First-principles data

According to DFT (r2SCAN), substitutional F on the C site paired with substitutional Mg on the Si site in 4H-SiC (No. 186) (ground-state configuration in each charge state) (remark: its two charges lie on unlike sites or axes; not checked against measurements) has a transition level above valence band (+1/-1) of 1.49 eV, a pressure coefficient of the transition level's height above the valence band (+1/-1) of 4 meV/GPa and a pressure coefficient of the transition level's depth below the conduction band (+1/-1) of -2 meV/GPa.
At the hybrid DFT (HSE06) level, substitutional Na on the Nb site in zeta-Nb$_{2}$O$_{5}$ (remark: the host's gap is unsure) shows a transition level above valence band (0/-1) of 1.75 eV, a transition level below conduction band (0/-1) of 2.33 eV, a transition level above valence band (-1/-4) of 1.82 eV and a transition level below conduction band (-1/-4) of 2.26 eV.
According to HISS, substitutional B on the Al site paired with a vacant N site in wurtzite AlN (M$_{tot}$ = 1 μ_B at q = 0, M$_{tot}$ = 0 μ_B at q = -1) (remark: this method missed its lab check) has a transition level above valence band (0/-1) of 5.24 eV and a transition level below conduction band (0/-1) of 1.38 eV.
According to hybrid DFT (HSE06), substitutional Nb on the In site in ordered In$_{0.25}$Al$_{0.75}$P (No. 215) (ordered phase of the alloy) (remark: less sure for a partly filled d or f shell; the host's gap may be too narrow) has a transition level above valence band (+2/+1) of 0.30 eV, a transition level below conduction band (+2/+1) of 2.10 eV, a transition level above valence band (+1/0) of 0.92 eV and a transition level below conduction band (+1/0) of 1.48 eV.
At the DD-RSH-CAM level, substitutional Mo on the In site in ordered In$_{0.25}$Al$_{0.75}$As (No. 215) (ordered phase of the alloy) (remark: less sure for a partly filled d or f shell) shows a transition level above valence band (+1/0) of 1.04 eV and a transition level below conduction band (+1/0) of 1.22 eV.
According to DFT (r2SCAN), a substitutional N atom paired with a substitutional Se atom in diamond cubic Si (No. 227) (ground-state configuration in each charge state) has a transition level above valence band (+1/0) of 0.72 eV, a pressure coefficient of the transition level's height above the valence band (+1/0) of -10 meV/GPa and a pressure coefficient of the transition level's depth below the conduction band (+1/0) of -8 meV/GPa.
At the DFT (r2SCAN) level, Ca_i in a-SiCN:H ([H] = 21 at.%) (average of the lowest-energy sites of the cells) (remark: not checked against measurements; the glass is a bond-switching model; the guest binds to a flaw of the glass in some cells; a charge between them is left out, as it didn't stay on the guest) shows a transition level above valence band (+2/0) of 0.75 eV.
At the hybrid DFT (HSE06) level, O interstitial in amorphous In-Ga-Zn-O (In:Ga:Zn = 2:3:1) (site adopting a peroxide structure at charge 0, where one O sits 1.90 Å from Ga and 2.16 Å from In, and the other 1.94 Å from Ga and 2.18 Å from Zn) (remark: a learned potential made the glass; not checked against measurements, and a related check on crystals missed; one site in one model; includes a lasting rearrangement of the glass) shows a transition level above valence band (0/-2) of 1.22 eV.
At the HISS level, substitutional Ti on the Si site in sinoite (Si$_{2}$N$_{2}$O) (M$_{tot}$ = 1 μ_B at q = -1, M$_{tot}$ = 2 μ_B at q = -2) (remark: one charge is never the lowest (negative U); this method missed its lab check) shows a transition level above valence band (-1/-2) of 6.95 eV and a transition level below conduction band (-1/-2) of 0.48 eV.
At the DFT (r2SCAN) level, substitutional Al on the Si site paired with substitutional O on the N site in beta-Si$_{3}$N$_{4}$ (No. 176) (3-fold Si-coordinated N site, mean distance 1.73 Å, total magnetic moment 0 μB for q = 0 and 1 μB for q = -1) (remark: one charge is never the lowest (negative U); this method missed its lab check) shows a transition level above valence band (0/-1) of 4.57 eV and a transition level below conduction band (0/-1) of 0.42 eV.
According to DD-RSH-CAM, substitutional Ag on the Zr site in ordered Hf$_{0.5}$Zr$_{0.5}$O$_{2}$ (No. 65) (remark: less sure for a partly filled d or f shell) has a transition level above valence band (-1/-2) of 2.26 eV, a transition level below conduction band (-1/-2) of 4.26 eV, a transition level above valence band (-2/-3) of 3.17 eV and a transition level below conduction band (-2/-3) of 3.35 eV.
At the DD-RSH-CAM level, Gd on Mg's site in MgAl2O4 spinel (Fd-3m) (remark: a lower state may be missing; the host's gap may be too wide; the carriers may be the host's own; this method missed its lab check; 4f levels left out) shows a transition level above valence band (+1/-1) of 8.75 eV and a transition level below conduction band (+1/-1) of 0.49 eV.
At the dielectric-dependent range-separated hybrid r²SCAN level, Hf on Pt's site in free-standing monolayer 1T-PtSe2 (remark: such values missed their lab check) shows a transition level above valence band (+1/0) of 0.22 eV, a transition level below conduction band (+1/0) of 2.26 eV and a transition level relative to the vacuum level (+1/0) of -6.22 eV.
According to r²SCAN with HSE06 band edges, interstitial P in B4C (Cm) (remark: a lower state may be missing; an unsure finite-size correction; the host's gap may be too narrow) has a transition level above valence band (+3/+1) of 0.48 eV and a transition level below conduction band (+3/+1) of 3.31 eV.
According to HISS, Mg on Si's site next to a vacancy of O in alpha-quartz SiO2 (P3221) (net spin 0 μB at charge 0 and 1 μB at charge -1, in a metastable form at charge 0) (remark: it has rearranged away from the named sites; this method missed its lab check) has a transition level above valence band (0/-1) of 4.93 eV and a transition level below conduction band (0/-1) of 4.05 eV.
At the DD-RSH-CAM level, substitutional Ba on the Ga site in ordered Ga$_{0.75}$Al$_{0.25}$P (No. 215) (ordered phase of the alloy) (remark: this method missed its lab check) shows a transition level above valence band (+1/0) of 0.43 eV, a transition level below conduction band (+1/0) of 1.94 eV, a transition level above valence band (0/-1) of 1.09 eV and a transition level below conduction band (0/-1) of 1.29 eV.
At the DD-RSH-CAM level, interstitial Cu in Ge4SeS3 (P-1) (an ordered alloy) (remark: a lower state may be missing; less sure for a partly filled d or f shell; this method missed its lab check) shows a transition level above valence band (+1/-1) of 1.20 eV and a transition level below conduction band (+1/-1) of 0.37 eV.
At the DFT (r2SCAN) level, Zn on Ga's site in beta-Ga2O3 (C2/m) (on the Ga site with 4 O neighbours at a mean 1.84 Å, net spin 2 μB at charge +1 and 1 μB at charge 0, in a metastable form at charge 0) (remark: one charge would lose its carrier to a band; this method missed its lab check) shows a transition level above valence band (+1/0) of -0.01 eV and a transition level below conduction band (+1/0) of 3.03 eV.
At the hybrid DFT (HSE06) level, substitutional C on the Y site in trigonal YOF (remark: the host's gap may be too narrow; this method missed its lab check) shows a transition level above valence band (-3/-4) of 5.58 eV and a transition level below conduction band (-3/-4) of 1.06 eV.
At the r²SCAN with HSE06 band edges level, substitutional Ir on the Al site in ordered Ga$_{0.875}$Al$_{0.125}$As (No. 216) (ordered phase of the alloy) (remark: spin-orbit coupling matters here, and is left out; less sure for a partly filled d or f shell; a charge may not be stable; a lower state may be missing) shows a transition level above valence band (+2/+1) of 0.15 eV and a transition level below conduction band (+2/+1) of 1.34 eV.
According to G₀W₀@r²SCAN + r²SCAN relaxation energies, the Pd interstitial in Al$_{7}$BN$_{8}$ (No. 8) (ordered phase of the alloy) (remark: a lower state may be missing; less sure for a partly filled d or f shell; the host's gap may be too narrow; not converged with the cell's size; not checked against measurements) has a transition level above valence band (+2/+1) of 1.02 eV and a transition level above valence band (+1/0) of 1.77 eV.
According to hybrid DFT (HSE06), an adatom of Hf on free-standing monolayer 1T-HfS2 (remark: such values missed their lab check) has a transition level above valence band (+2/+1) of 1.09 eV, a transition level below conduction band (+2/+1) of 1.09 eV, a transition level relative to the vacuum level (+2/+1) of -5.97 eV, a transition level above valence band (+1/0) of 1.45 eV, a transition level below conduction band (+1/0) of 0.73 eV and a transition level relative to the vacuum level (+1/0) of -5.60 eV.
According to G₀W₀@r²SCAN + r²SCAN relaxation energies, vanadium (V, which isn't a vacancy) on C's site in Si2CN4 (Aea2) (remark: not converged with the cell's size; less sure for a partly filled d or f shell; a charge may not be stable; the carriers may be the host's own; the host's gap may be too narrow; not checked against measurements) has a transition level above valence band (+2/+1) of 0.04 eV.
According to DD-PBE0 on r²SCAN geometries, an interstitial Ge atom in phosphosilicate glass with P/Si ratio 1/8 (average of the lowest-energy sites of the cells) (remark: not checked against measurements; the glass is a bond-switching model) has a transition level above valence band (+3/+2) of 1.27 eV and a transition level above valence band (+2/0) of 5.15 eV.